Calculated properties

| compound | symmetry | case | theory | remark | result |
|---|---|---|---|---|---|
| Zr<sub>2</sub>Al<sub>2</sub>O<sub>7</sub> (amorphous) | - | reaction Zr-O + NH3 → Zr-NH2 + H-O of one molecule with one Zr-O bond, at one 2.02 Å bond picked as typical, with the attacked Zr bonded to 7 O, and the leaving O to 1 Al and 2 Zr at angles of 106° and 121° to the bond | rev-vdW-DF2 on r2SCAN+rVV10 geometries | the same calculation in r2SCAN+rVV10 missed its lab check on reaction energies; a learned potential made the glass; other bonds change too; the search is unsure in glasses with a metal; the attacked bond doesn't fully break; includes a lasting rearrangement of the glass | E(product) − E(empty glass) − E(free molecule) 2.20 eV |
| zinc-blende InP | F-43m | interstitial P, net spin 0 μB at charge +3 and 1 μB at charge +2 | HISS | one charge is never the lowest (negative U) | mass-weighted lattice relaxation ΔQ between the +3 and +2 charge states 5.60 amu^½ Å; max. atomic displacement, +3/+2 0.62 angstrom |
| tetragonal SrTiO3 | I4/mcm | Ru on Ti's site, net spin 2 μB at charge +2 and 3 μB at charge +1 | DD-r2SCAN | a lower electronic state was found; the carrier changes its orbital on the way; depends on the cell's size; may include a distortion of the host itself; such barriers missed their lab check, and real ones can be far lower | classical electron capture barrier at charge +2 from the configuration coordinate diagram 1.71 eV; ΔE<sub>b</sub> for e⁻ capture (Marcus), initial charge state +2 1.94 eV; nonradiative hole capture barrier in the Marcus approximation, charge state +1 before capture 0.03 eV |
| 4H-SiC | - | magnesium-arsenic pair (Mg<sub>Si</sub>–As<sub>Si</sub>), 4H polytype, charge 0, spin 1/2, on the quasi-cubic site of Si and the quasi-cubic site of Si, about C1 symmetry, nucleus: Si with 4 C at 1.87 to 1.89 Å, 1.87 Å from the atom with the most spin | PBEsol on HSE06 geometries | the isotropic part lacks core polarization | isotropic ²⁹Si hyperfine parameter A<sub>iso</sub> 16.2 MHz; anisotropic ²⁹Si hyperfine constant b (A∥ = a + 2b) 0.04 MHz |
| bare Cu(110) | - | ordered monolayer of the phosphonic acid C12H27O3P (R-PO(OH)2 → RPO3H* + ½ H2, R = dodecyl), 3.72 molecules per nm², 1 per cell | BEEF-vdW on rev-vdW-DF2 geometries | this kind of calculation missed its lab check; such changes were mostly too negative; a thicker slab binds a little more weakly | work function shift relative to the uncoated surface -0.55 eV |
| amorphous La<sub>2</sub>O<sub>3</sub> with one added Ga atom | - | charge +3, Fermi level at mid-gap, mean over cells' lowest sites | r2SCAN+rVV10 on r2SCAN geometries | not checked against measurements; a learned potential made the glass; the glass settled further in some cells | formation energy in the Ga-rich limit (bulk Ga reference) -1.67 eV; solution energy referenced to the isolated Ga atom -4.70 eV |
| hydroxylated α-Al2O3(0001), with 15.3 bridging OH per nm² | - | band of the skeletal bend at C bonded to three C and Ru (the higher in wavenumber of 2 such; one mode per cell) at the reacting site after the step Ru(dmbd)(CO)3 → Ru(dmbd)(CO)2* + CO (dmbd = 2,3-dimethylbutadiene), 1.4 nm² cell | r2SCAN+rVV10 | the product may have lower forms | relative contribution of the named vibration to the band 40 % |
| Ni<sub>3</sub>Si | Pm-3m, no. 221 | niobium diffusion by exchange with a vacancy, on Ni's site, paired with a vacancy of Ni | RPBE on r2SCAN geometries | the same calculation in r2SCAN missed its lab check; an upper bound | activation energy of diffusion at a fixed vacancy concentration 0.54 eV |
| diffusion of the interstitial C along the coincidence interface of tetragonal MoSi2(110) with N-terminated wurtzite AlN(000-1) | - | matched at 4:9 surface cells, rotated by 0.1°, AlN strained by -2.8% and -3.1% | r²SCAN | this method missed its lab check; an idealized interface | barrier height for diffusive migration along [-111] 1.17 eV; migration barrier in the plane, perpendicular to [-111] 1.17 eV; excess migration barrier over bulk for the easiest direction 0.65 eV; migration barrier in the easiest direction minus the bulk's, plus the segregation energy -2.93 eV |
| Al<sub>4</sub>Sb<sub>3</sub>As | P-43m, no. 215 | substitutional zirconium impurity at the aluminum site, an ordered alloy | r2SCAN+rVV10 with HSE06 band edges + a polaron self-interaction correction | spin-orbit coupling matters here, and is left out; less sure for a partly filled d or f shell; this method missed its lab check | (0/+) thermodynamic transition level above the valence band edge 0.97 eV; (0/+) thermodynamic transition level below the conduction band edge 0.45 eV |
| monoclinic ZrO<sub>2</sub> | P2<sub>1</sub>/c, no. 14 | gallium-fluorine pair (Ga<sub>Zr</sub>–F<sub>O</sub>), charge -1, spin 1/2, on the O site with 3 Zr at a mean 2.09 Å, about C1 symmetry, nucleus: O with 3 Zr at 2.10 to 2.20 Å and 1 Ga at 2.27 Å, 2.27 Å from the atom with the most spin | DD-PBE0 on HSE06 geometries | this charge is never the stable one; the sign means little, as η is near 1 | ¹⁷O nuclear quadrupole coupling e²Qq/h 0.63 MHz |
| the reaction CH3CHCHCH2* → CH2CHCHCH2* + H* on Rh(100) | - | - | RPBE//rev-vdW-DF2 | - | barrier height from the adsorbed reactant to the transition state 0.46 eV |